DFT results

crystal; system; functional; Φ at 8.2 adsorbates per nm² [eV]; adsorbate Bader charge, averaged over the adlayer, at 8.2 adsorbates/nm² [e]; Φ at 9.1 adsorbates per nm² [eV]; adsorbate Bader charge, averaged over the adlayer, at 9.1 adsorbates/nm² [e]; Φ at 11.0 adsorbates per nm² [eV]; adsorbate Bader charge, averaged over the adlayer, at 11.0 adsorbates/nm² [e]
CH3C adsorbed on Ir(211); 1.09 nm² surface supercell; rev-vdW-DF2; 3.41; -0.27; 3.30; -0.27; 3.00; -0.27